β-Si3N4(0001) surface with 6.0 NH2/nm² and 6.0 NH/nm², reaction N-H* + Sn(NMe2)4 → N-Sn(NMe2)3* + HNMe2 (first ligand exchange), 1.50 nm² surface cell by r2SCAN+rVV10 → Bader charge on the reacting H atom in the transition state 0.48 e, Bader charge on the reacting Sn atom in the transition state 2.17 e
pristine Ru(0001), reaction C5H7O2* + H2O → Hacac + OH* at a full inhibitor layer of acetylacetone (enol) (bound by Hacac → C5H7O2* + ½ H2; 2.5 per nm²), 1.57 nm² supercell by r2SCAN+rVV10 → Bader charge on the reacting H atom in the transition state 0.48 e
bare α-Al2O3(0001), etch step *OH + *OH → *O + H2O(g) (H2O forming from OH and a neighbouring OH; once the site has reacted with 2 HF), 1.37 nm² cell by r2SCAN+rVV10 → Bader charge on the reacting H atom in the transition state 0.66 e